DFT results

r2SCAN+rVV10 predicts that wurtzite GaN co-doped with Be (12.5% of cation sites) and Si (12.5% of cation sites) (zero stress, single Ga36Be6Si6N48 SQS, homogeneous polarization switching via the nonpolar h-BN-like phase) (remark: not checked against measurements) has a switching barrier of 468.8 meV per formula unit, an energy of the reversed state relative to the start, with the dopants left in place of 1.4 meV per formula unit and a spontaneous polarization (half the charge switched along c) of 140.0 μC/cm².
PBEsol predicts that polar orthorhombic (Pca21) HfO2 with Be on 3.12% of the cation sites and compensating vacancies on 1.56% of the O sites ((001) film at -2% biaxial strain, one quasi-random Hf31BeO63 cell, uniform polarization reversal through the tetragonal structure) (remark: not checked against measurements; the tetragonal structure is distorted) has a switching barrier of 52.9 meV per formula unit, an energy of the reversed state relative to the start, with the dopants left in place of 3.9 meV per formula unit and a spontaneous polarization (half the charge switched along c) of 55.9 μC/cm².
HSE06 on r2SCAN+rVV10 geometries gives polar Pca2₁ HfO2 containing Y on 6.25% of cation sites together with compensating O-site vacancies on 1.56% of O sites (uniform switching through the tetragonal structure, (001) film, ε_biax = +1%, one quasirandom Hf30Y2O63 cell) (remark: not checked against measurements; the tetragonal structure is no minimum here, so the path may pass by others) a switching barrier of 68.0 meV per formula unit.
r2SCAN predicts that polar Pca2₁ Hf0.5Zr0.5O2 containing Mg on 6.25% of cation sites together with compensating O-site vacancies on 3.12% of O sites (uniform switching through the tetragonal structure, (111) film, ε_biax = +2%, one quasirandom Hf15Zr15Mg2O62 cell) (remark: not checked against measurements; the tetragonal structure is distorted) has a switching barrier of 21.6 meV per formula unit, an energy of the reversed state relative to the start, with the dopants left in place of -3.8 meV per formula unit and a spontaneous polarization (half the charge switched along c) of 39.7 μC/cm².